{"compound": "Hg₃SeTe₂", "space_group": "P3̄m1", "method": "AM05", "remark": "doubtful", "density of states within about 0.2 eV of the Fermi level [states/eV per atom]": 0.487}
{"compound": "WSi₃O₈", "space_group": "Pmm2", "method": "DFT (PBE)", "density of states within about 0.4 eV of the Fermi level [states/eV per atom]": 0.221}
{"compound": "BiIn₂Al₂As₂Sb", "space_group": "Pmm2", "system": "[010] axis strained uniaxially by -1%", "method": "DFT (PBE)", "lattice constant a [Å]": 4.451, "lattice constant b [Å]": 8.660, "lattice constant c [Å]": 6.290, "density [g/cm³]": 5.233, "mean distance to the nearest neighbour [Å]": 2.628, "shortest distance from Al to its first shell of neighbours [Å]": 2.546}
{"compound": "1T-rhodium ditelluride", "space_group": "P3̄m1", "system": "+2.4% biaxial strain parallel to (0001), zero out-of-plane strain", "method": "r2SCAN+rVV10", "density of states within about 0.2 eV of the Fermi level [states/eV per atom]": 0.556, "mean Fermi velocity [10⁵ m/s]": 5.883, "energy relative to the unstrained cell [meV/atom]": 13.62, "mean in-plane stress, positive in tension [GPa]": 3.488}
{"compound": "Zr₂HfSiO₈", "space_group": "C2/m", "system": "[100] axis strained uniaxially by -3%", "method": "GW (G0W0 from PBE)", "calculated smallest direct gap [eV]": 4.295}
{"compound": "Hf₂PbBaO₆", "space_group": "P4/mmm", "system": "biaxially strained by -0.8% in the (001) plane", "method": "DFT (PBE)", "calculated band gap [eV]": 3.44}
{"compound": "Mo₃WS₄Se₄", "space_group": "Pm", "method": "HSE06@PBE", "calculated band gap [eV]": 1.18}
{"compound": "SnVS₄", "space_group": "P2/m", "method": "PBE+D3(BJ)", "density of states within about 0.2 eV of the Fermi level [states/eV per atom]": 0.456, "spin polarisation near the Fermi level [%]": 61.13, "largest spin moment on one atom [μB]": 0.804}